{"compound": "bare Al(111)", "system": "ordered monolayer of the phosphonic acid C4H11O3P (R-PO(OH)2 → RPO3H* + ½ H2, R = butyl), 3.63 molecules per nm², 1 per cell", "method": "rev-vdW-DF2", "number of gauche bonds in the tails [per cell]": 0, "mean number of bonds to the surface [per molecule]": 2, "mean bond length from the molecule's O to the surface's Al [Å]": 1.94}
{"compound": "bare rutile SnO₂(110)", "system": "ordered monolayer of the alcohol C4H10O (R-OH → RO* + H*, R = butyl, H* on a surface anion), 3.11 molecules per nm², 2 per cell", "method": "rev-vdW-DF2", "remark": "sensitive to the slab's thickness", "number of gauche bonds in the tails [per cell]": 0, "mean number of bonds to the surface [per molecule]": 1, "mean bond length from the molecule's O to the surface's Sn [Å]": 2.07}
{"compound": "unmodified copper (100)", "system": "ordered monolayer of the alcohol C18H38O (R-OH → RO* + ½ H2, R = octadecyl), 3.94 molecules per nm², 1 per cell", "method": "rev-vdW-DF2", "number of gauche bonds in the tails [per cell]": 0, "mean number of bonds to the surface [per molecule]": 2, "mean bond length from the molecule's O to the surface's Cu [Å]": 1.97}
{"compound": "unmodified platinum (111)", "system": "ordered monolayer of the phosphonic acid C6H6F9O3P (R-PO(OH)2 → RPO3H* + ½ H2, R = 1H,1H,2H,2H-perfluorohexyl), 3 molecules per nm², 1 per cell", "method": "rev-vdW-DF2", "number of gauche bonds in the tails [per cell]": 0, "mean number of bonds to the surface [per molecule]": 2, "mean bond length from the molecule's O to the surface's Pt [Å]": 2.16}